DFT results

Formula & Case & Functional & Remark & Result \\
\hline
Pca2₁ Hf$_{0.25}$Zr$_{0.75}$O$_{2}$ with 12.5% Ga on cation sites, compensated by vacancies on 3.12% of O sites & fully relaxed, single Zr$_{21}$Hf$_{7}$Ga$_{4}$O$_{62}$ SQS & DFT-HSE06 & the polar phase is strongly distorted & mean static dielectric constant at fixed strain 26.8; static dielectric constant for E ∥ a (long axis), clamped cell 20.1; b-axis static k value at fixed strain 27.3; static relative permittivity ε$_{r}$ along the polar c-axis at constant strain 33.2 \\
Ruddlesden-Popper Ba5Zr4O13 & stress-free, space group C2/c, the ideal Ruddlesden-Popper cell's axes a ≤ b, single domain at 0 K and fixed strain & DFT (LDA) & its symmetry isn't settled & average static dielectric constant 41.9; total (electronic + ionic) dielectric constant along a 47.3; static permittivity ε$_{b}$ 47.3; ε$_{c}$(0) 31.2 \\
t-phase Hf$_{0.25}$Zr$_{0.75}$O$_{2}$ (space group P42/nmc) with 3.12 cation% Si & fully relaxed, single Zr$_{24}$Hf$_{7}$SiO$_{64}$ SQS & r²SCAN+rVV10 & this method missed its lab check & mean static dielectric constant at fixed strain 46.6; lowest principal static dielectric constant at constant strain 19.4; intermediate principal static κ at fixed strain 60.0; highest principal static relative permittivity at constant strain 60.4 \\
perovskite SrZrO3 with 2 Bi for Sr and 1 Sr vacancy in 8 formula units & lowest arrangement found, stress-free, space group Pm, pseudocubic axes a ≤ b ≤ c, single domain at 0 K and fixed strain & r²SCAN+rVV10 with PBEsol's Born charges and ε∞ & this method missed its lab check; the cell is polar, so this may be a frozen ferroelectric's response & average static dielectric constant 38.4; total (electronic + ionic) dielectric constant along a 46.7; static permittivity ε$_{b}$ 31.1; ε$_{c}$(0) 37.5 \\
strontium and tantalum co-doped Hf$_{0.5}$Zr$_{0.5}$O$_{2}$, monoclinic P21/c polymorph, 6.25% and 12.5% of cation sites respectively & fully relaxed, single Hf$_{13}$Zr$_{13}$Ta$_{4}$Sr$_{2}$O$_{64}$ SQS & r²SCAN+rVV10 & - & mean static dielectric constant at fixed strain 19.8; lowest principal static dielectric constant at constant strain 15.8; intermediate principal static κ at fixed strain 21.1; highest principal static relative permittivity at constant strain 22.5 \\
t-phase Hf$_{0.5}$Zr$_{0.5}$O$_{2}$ (space group P42/nmc) with 12.5 cation% Ti & in-plane cell vectors of the polar phase's (001) plane scaled by -2% biaxial strain, own orientation of lowest energy, one special quasi-random Hf$_{14}$Zr$_{14}$Ti$_{4}$O$_{64}$ cell & DFT-PBEsol & the same calculation in r2SCAN+rVV10 missed its lab check; the tetragonal cell is distorted, and is tetragonal only on average & mean static dielectric constant at fixed strain 34.1; out-of-plane static dielectric constant at fixed strain, with the fourfold axis along the film normal 21.1; lowest principal static dielectric constant at constant strain 20.9; intermediate principal static κ at fixed strain 34.1; highest principal static relative permittivity at constant strain 47.2 \\
polar orthorhombic (Pca21) ZrO2 with La on 6.25% of the cation sites and Cl on 3.12% of the anion sites & stress-free, one quasi-random Zr30La2O62Cl2 cell & DFT-r2SCAN & - & mean static dielectric constant at fixed strain 27.4; static dielectric constant for E ∥ a (long axis), clamped cell 23.4; b-axis static k value at fixed strain 29.3; static relative permittivity ε$_{r}$ along the polar c-axis at constant strain 29.5 \\
tetragonal (P42/nmc) Hf0.5Zr0.5O2 with Pr on 18.8% of the cation sites and compensating vacancies on 4.69% of the O sites & stress-free, one quasi-random Hf13Zr13Pr6O61 cell & DFT-HSE06 & the same calculation in r2SCAN+rVV10 missed its lab check; the tetragonal cell is distorted, and is tetragonal only on average; the cell is held, and may deform if free; nearer to cubic than to tetragonal & mean static dielectric constant at fixed strain 28.9; lowest principal static dielectric constant at constant strain 26.0; intermediate principal static κ at fixed strain 28.6; highest principal static relative permittivity at constant strain 31.9 \\
rock-salt MgO with 1 Nb for Mg and 3 Li for Mg in 16 formula units & lowest arrangement found, stress-free, space group Fmm2, pseudocubic axes a ≤ b ≤ c, single domain at 0 K and fixed strain & DFT-PBEsol & the same calculation in r2SCAN+rVV10 missed its lab check; r2SCAN+rVV10 misses the rise in permittivity seen in real (Be,Mg)O films & average static dielectric constant 14.1; total (electronic + ionic) dielectric constant along a 13.9; static permittivity ε$_{b}$ 14.2; ε$_{c}$(0) 14.2 \\
HfO$_{2}$:(Al,Mo) in the polar Pca2₁ phase, on 6.25% and 3.12% of cation sites respectively & fully relaxed, single Hf$_{29}$Al$_{2}$MoO$_{64}$ SQS & r²SCAN+rVV10 & - & mean static dielectric constant at fixed strain 23.0; static dielectric constant for E ∥ a (long axis), clamped cell 18.8; b-axis static k value at fixed strain 25.0; static relative permittivity ε$_{r}$ along the polar c-axis at constant strain 25.1 \\
P21/c monoclinic phase of Hf$_{0.75}$Zr$_{0.25}$O$_{2}$ with Ti dopants occupying 6.25% of cation sites & fully relaxed, single Hf$_{23}$Zr$_{7}$Ti$_{2}$O$_{64}$ SQS & DFT (LDA) & - & mean static dielectric constant at fixed strain 19.0; lowest principal static dielectric constant at constant strain 15.2; intermediate principal static κ at fixed strain 19.7; highest principal static relative permittivity at constant strain 22.0 \\
perovskite CaTiO$_{3}$:Nd,Al (2 Nd_Ca + 2 Al_Ti per 8 f.u.) & one SQS realization, stress-free, space group Pm, pseudocubic lattice axes a ≤ b ≤ c, monodomain at 0 K, mechanically clamped & DFT-PBEsol & the same calculation in r2SCAN+rVV10 missed its lab check; the perovskite cell's tilts and polarity may come from its cation order; a very soft mode makes the permittivity uncertain along one axis; functionals disagree over twofold along one direction; the cell is polar, so this may be a frozen ferroelectric's response; r2SCAN+rVV10 overestimates undoped CaTiO3's permittivity & average static dielectric constant 162; total (electronic + ionic) dielectric constant along a 320; static permittivity ε$_{b}$ 69.3; ε$_{c}$(0) 96.6 \\
monoclinic (P21/c) HfO2 with Lu on 6.25% of the cation sites and compensating vacancies on 1.56% of the O sites & clamped to the polar phase's (111) plane at +2% biaxial strain, in its own lowest orientation, one quasi-random Hf30Lu2O63 cell & DFT (LDA) & not checked against measurements & mean static dielectric constant at fixed strain 18.1; out-of-plane static permittivity at fixed strain, long axis about 55° and twofold axis about 55° from the film normal, with the normal inside the obtuse monoclinic angle 18.5; direction-averaged optical permittivity 5.08; lowest principal static dielectric constant at constant strain 15.3; intermediate principal static κ at fixed strain 19.0; highest principal static relative permittivity at constant strain 20.0 \\
monoclinic (P21/c) HfO2 with Sc on 6.25% of the cation sites and Mo on 3.12% of the cation sites & stress-free, one quasi-random Hf29Sc2MoO64 cell & DFT (LDA) & - & mean static dielectric constant at fixed strain 18.2; lowest principal static dielectric constant at constant strain 14.7; intermediate principal static κ at fixed strain 18.9; highest principal static relative permittivity at constant strain 21.1 \\
perovskite BaZrO3 with 1 Y for Zr and 1 interstitial H in 8 formula units & lowest arrangement found, stress-free, space group P1, pseudocubic axes a ≤ b ≤ c, single domain at 0 K and fixed strain & DFT-PBEsol & the same calculation in r2SCAN+rVV10 missed its lab check; the cell is polar, so this may be a frozen ferroelectric's response & average static dielectric constant 51.4; total (electronic + ionic) dielectric constant along a 45.4; static permittivity ε$_{b}$ 61.8; ε$_{c}$(0) 47.0 \\
Hf$_{0.25}$Zr$_{0.75}$O$_{2}$ in the tetragonal P42/nmc structure with Mg replacing 6.25% of the cations, charge-balanced by vacancies on 3.12% of the O sites & fully relaxed, single Zr$_{23}$Hf$_{7}$Mg$_{2}$O$_{62}$ SQS & DFT-r2SCAN & the same calculation in r2SCAN+rVV10 missed its lab check; the tetragonal cell is distorted, and is tetragonal only on average & mean static dielectric constant at fixed strain 31.9; lowest principal static dielectric constant at constant strain 20.9; intermediate principal static κ at fixed strain 34.2; highest principal static relative permittivity at constant strain 40.7 \\